[PBEsol on HSE06 geometries] wurtzite ZnO [P63mc], N on O's site next to Na on Zn's site, charge -1, spin 1/2, about C3v symmetry, nucleus: Na with 3 O at 2.16 to 2.17 Å and 1 N at 2.30 Å, part of the defect, 2.3 Å from the atom with the most spin: quadrupole coupling eQVzz/h of ²³Na = 4.00 MHz, net spin on the atom (in its Voronoi cell) = 0.032 electrons
[HSE06 hybrid DFT] magnesium oxide (MgO), B dopant on a Mg site next to a Na dopant on a Mg site (B_Mg–Na_Mg), charge +1, spin 1/2, about C1 symmetry, nucleus: Na with 6 O at 2.20 to 2.28 Å, part of the defect, 2.27 Å from the atom with the most spin: quadrupole coupling eQVzz/h of ²³Na = -2.90 MHz, field-gradient asymmetry η = 0.24, net spin on the atom (in its Voronoi cell) = 0.003 electrons, net p spin on the atom (in its PAW sphere) = 0.001 electrons